Computed values

| crystal | space group | system | method | result |
|---|---|---|---|---|
| TiSn3S4Se4 | P3m1 | under biaxial strain of -1.5% in the (0001) plane | PBE+D3(BJ) | elastic strain energy 4.826 meV atom⁻¹; average in-plane stress (tensile positive) -2.195 GPa |
| chalcopyrite cadmium germanium phosphide | - | -0.75% strain applied along the [100] axis | DFT (PBEsol) | elastic strain energy 0.286 meV atom⁻¹; uniaxial stress σ (positive in tension) -0.516 GPa |
| BN (boron nitride) | - | 2D sheet, -1% in-plane biaxial strain | DFT (PBEsol) | elastic strain energy 6.423 meV atom⁻¹; average in-plane stress σ_2D (+ tensile, − compressive) -3.778 N/m |
| Pb3ZrTi2O9 | Pm | +3% shear strain between [100] and [010] | DFT (r2SCAN) | elastic strain energy 2.151 meV atom⁻¹; shearing stress 1.798 GPa |
| GeSi5 | C2/m | -4.5% strain applied along the [010] axis | DFT-LDA | elastic strain energy 22.44 meV atom⁻¹; uniaxial stress σ (positive in tension) -7.814 GPa |
| GeSi2O6 | C222 | +1% strain applied along the [010] axis | DFT (PBE) | elastic strain energy 0.329 meV atom⁻¹; uniaxial stress σ (positive in tension) 0.863 GPa |
| Cu3TeS3Cl | R3m | under biaxial strain of -0.8% in the (10-10) plane | DFT (PBE) | elastic strain energy 0.890 meV atom⁻¹; average in-plane stress (tensile positive) -0.754 GPa |
| Ga5Al3N8 | Cm | +1.5% strain applied along the [001] axis | SevenNet-l3i5 (machine-learned potential) | elastic strain energy 2.088 meV atom⁻¹; uniaxial stress σ (positive in tension) 3.966 GPa |
| NaBaCeAsO6 | F-43m | under biaxial strain of -4.5% in the (001) plane | DFT (PBEsol) | elastic strain energy 65.48 meV atom⁻¹; average in-plane stress (tensile positive) -18.62 GPa |
| SnSi5Ge6 | C2 | +2% biaxial strain in the (010) plane | DFT (PBEsol) | elastic strain energy 7.262 meV atom⁻¹; average in-plane stress (tensile positive) 2.542 GPa |
| HfSiO4 (hafnium orthosilicate) | Fmmm | under biaxial strain of +2.4% in the (100) plane, other dimensions fixed | MACE-MPA-0 (machine-learned potential) | elastic strain energy 17.38 meV atom⁻¹; average in-plane stress (tensile positive) 4.666 GPa |
| Fe2CoNi | Pmmm | +2% biaxial strain in the (001) plane, other dimensions held | EAM (force field) | elastic strain energy 9.041 meV atom⁻¹; average in-plane stress (tensile positive) 6.077 GPa |